Computed values

r2SCAN meta-GGA run on 4H-SiC (P63mc), C on Si's site next to F on C's site, on the hexagonal site of Si and the quasi-cubic site of C, net spin 0 μB at charge +1 and 1 μB at charge 0 (remark: may be a broken-symmetry spin state; one vibration describes it poorly; such values missed their lab check) finished: electron–phonon coupling strength (Huang–Rhys factor) in charge state +1, from the geometry of charge state 0 = 19, effective phonon energy at charge +1, +1/0 configuration coordinate = 31 meV, electron–phonon coupling strength (Huang–Rhys factor) in charge state 0, from the geometry of charge state +1 = 20, effective phonon energy at charge 0, +1/0 configuration coordinate = 32 meV, emission linewidth at 0 K for hole capture by the 0 charge state = 0.26 eV
HSE06 hybrid DFT run on monoclinic zirconium oxide (P2₁/c), Y_Zr-La_Zr, charge -1, spin 1/2, about C1 symmetry, nucleus: O with 3 Zr at 2.14 to 2.25 Å and 1 La at 2.42 Å, 4.44 Å from the atom with the most spin (remark: this charge is never the stable one) finished: ¹⁷O A-tensor eigenvalue of smallest magnitude = -1.19 MHz, intermediate-magnitude principal value of the ¹⁷O hyperfine tensor = -1.23 MHz, largest-magnitude principal value of the ¹⁷O hyperfine tensor = -7.23 MHz, core correction A1c to the ¹⁷O Fermi-contact hyperfine coupling = 1.63 MHz